Simulation summary

Ba5TlBi2 (I4/mcm); r2SCAN; D_calc: 6.18 g/cm^3; E_hull (compound itself excluded from the hull): 28 meV atom⁻¹; atomisation energy per atom: 2.99 eV atom⁻¹; DOS(EF): 0.29 per eV per atom
La₄Cu₂Fe₂O₁₁ (Pm); r2SCAN+rVV10; D_calc: 6.87 g/cm^3; E_hull (compound itself excluded from the hull): 56 meV atom⁻¹; atomisation energy per atom: 6.11 eV atom⁻¹
Cs₃Co₂O₅ (Cm); r2SCAN+U; D_calc: 4.10 g/cm^3
Mg(OH)Cl (P6₃mc), ISPIN = 1; PBE; D_calc: 2.24 g/cm^3; atomisation energy per atom: 3.89 eV atom⁻¹
Mg2CrV2O6 (C2); r2SCAN+rVV10; D_calc: 4.59 g/cm^3; atomisation energy per atom: 5.79 eV atom⁻¹
La₂SbAs₂ (P4/nmm); r2SCAN; D_calc: 6.42 g/cm^3; E_hull (compound itself excluded from the hull): 124 meV atom⁻¹; atomisation energy per atom: 4.58 eV atom⁻¹; DOS(EF): 0.58 per eV per atom
CuNi2F6 (P42/mnm); r2SCAN; D_calc: 4.93 g/cm^3; atomisation energy per atom: 4.15 eV atom⁻¹
SrPdBi (F-43m); r2SCAN+rVV10; D_calc: 7.96 g/cm^3; E_hull (compound itself excluded from the hull): 136 meV atom⁻¹; atomisation energy per atom: 3.66 eV atom⁻¹; DOS(EF): 0.94 per eV per atom
LaNbO₄ (I4₁/a); r2SCAN; D_calc: 5.78 g/cm^3; E_hull (compound itself excluded from the hull): -83 meV atom⁻¹; atomisation energy per atom: 7.05 eV atom⁻¹; vs expt.: LaNbO4 (monoclinic, C2/c): density 5.906 g/cm³ (powder, X-ray density, XRD unit cell)
Ti2CdB2 (P-6m2); r2SCAN; D_calc: 5.95 g/cm^3; atomisation energy per atom: 5.24 eV atom⁻¹; DOS(EF): 0.39 per eV per atom
SrCaPd (R3m); r2SCAN; D_calc: 3.67 g/cm^3; atomisation energy per atom: 3.07 eV atom⁻¹; DOS(EF): 0.394 per eV per atom
CsICl₂ (R-3m); r2SCAN+rVV10; D_calc: 4.01 g/cm^3; E_hull (compound itself excluded from the hull): -52 meV atom⁻¹; atomisation energy per atom: 2.60 eV atom⁻¹; vs expt.: density 3.86 g/cm³